| Crystal | Symmetry | Theory | Remark | Energy of mixing from HfWN2 and ZrWN2 in the P-6 structure [meV/atom] |
|---|---|---|---|---|
| Hf<sub>2</sub>ZrW<sub>3</sub>N<sub>6</sub> | P3 | LAK | doubtful: it includes the strain energy of another functional's geometry | 2.168 |